First-principles data

r²SCAN gives GaZr<sub>4</sub>Sn<sub>3</sub>Te<sub>2</sub>Se<sub>2</sub> (P2<sub>1</sub>/m) a density ρ of 7.40 g/cm³, a formation energy with respect to competing phases of 17 meV per atom, a cohesion energy of 4.65 eV/atom and a total density of states (TDOS) at E<sub>F</sub> of 0.21 per eV per atom.

r²SCAN gives eulytite (bismuth orthosilicate) a density ρ of 6.74 g/cm³, a formation energy with respect to competing phases of -24 meV per atom and a cohesion energy of 5.19 eV/atom. As measured, it has a density of 6.6 g/cm³ (eulytite).

r²SCAN predicts that TaSi<sub>4</sub>N<sub>7</sub> (P6<sub>3</sub>mc) has a density ρ of 4.78 g/cm³, a formation energy with respect to competing phases of 166 meV per atom and a cohesion energy of 6.13 eV/atom.

rev-vdW-DF2 predicts that Y<sub>3</sub>C (Immm) has a density ρ of 4.63 g/cm³, a formation energy with respect to competing phases of 57 meV per atom and a total density of states (TDOS) at E<sub>F</sub> of 1.39 per eV per atom.